First-principles data

PtNb<sub>7</sub> (R-3m, No. 166), substitutional palladium impurity at the platinum site (Pd<sub>Pt</sub>), 1 in 4
functional: r2SCAN+SOC
electronic density of states near the Fermi level (within about 0.4 eV): 0.799 states/eV per atom

Ti2ZnSn (I4/mmm), (100) surface, 4.0 Å film
functional: PBEsol
calculated bandgap: 0.00 eV

AgSrSi (I-4m2, No. 119), substitutional zinc impurity at the silver site (Zn<sub>Ag</sub>), 1 in 10
functional: r²SCAN
a-axis lattice constant: 4.439 Å
lattice parameter c: 15.19 Å
average nearest-neighbor distance at the 3-coordinate dopant site: 2.517 Å
lattice volume change on a per-atom basis: -0.688 %

sphalerite (ZnS), substitutional chromium impurity at the zinc site (Cr<sub>Zn</sub>), 1 in 16
functional: r2SCAN+rVV10
total spin moment per cell: 4 μB
maximum spin magnetic moment on a single atom: 3.462 μB

RhBa<sub>2</sub> (P-3m1, No. 164), neutral rhodium vacancy (V<sub>Rh</sub>) (site 2 of 2), 36-atom cell, Ba-rich
functional: r²SCAN
energy of formation: -0.61 eV

Al<sub>6</sub>Sc<sub>2</sub>Y (P6/mmm, No. 191)
functional: PBEsol
B<sub>0</sub>: 84 GPa

Au<sub>3</sub>AgHf (Amm2, No. 38)
functional: PET-MAD-S 1.6 (machine-learned potential)
shear modulus (VRH average): 21.57 GPa
VRH Young's modulus: 61.18 GPa
highest zone-center phonon frequency of the computed cell: 153.3 1/cm
mixing enthalpy with respect to I4/mmm HfAu<sub>4</sub> and I4/mmm HfAg<sub>4</sub>: -13.69 meV/atom
Poisson's ratio (Voigt–Reuss–Hill average): 0.418
polycrystalline P-wave velocity: 3.099 km/s

Mo<sub>4</sub>W<sub>2</sub>Ta<sub>2</sub>Ti (C2/m, No. 12), (100) face, 19.2 Å film
functional: BEEF-vdW
electronic density of states near the Fermi level (within about 0.2 eV): 0.698 states/eV per atom

Bi<sub>2</sub>Ir (C2/m, No. 12), (001) face, 11.7 Å film
functional: PBEsol
γ<sub>surf</sub>: 0.63 J m-2

Ga<sub>4</sub>SeS<sub>3</sub> (P-6m2, No. 187), substitutional aluminum impurity at the gallium site (Al<sub>Ga</sub>) (site 3 of 4), 1 in 32
functional: HSE06+D3(BJ)
remark: doubtful: it includes the strain energy of another functional's geometry
substitution energy E<sub>sub</sub>: -0.47 eV

β-As<sub>2</sub>Te<sub>3</sub> (R-3m, No. 166), substitutional rhodium impurity at the arsenic site (Rh<sub>As</sub>), 1 in 14
functional: r2SCAN+D3(BJ)
a-axis lattice constant: 4.029 Å
lattice parameter c: 29.63 Å
average nearest-neighbor distance at the 6-coordinate dopant site: 2.685 Å
lattice volume change on a per-atom basis: -1.252 %

TaAgF<sub>6</sub> (P4<sub>2</sub>/mcm, No. 132), substitutional chlorine impurity at the fluorine site (Cl<sub>F</sub>) (site 1 of 2), 1 in 24
functional: SevenNet-l3i5+D3(BJ) (machine-learned potential)
substitution energy E<sub>sub</sub>: 2.03 eV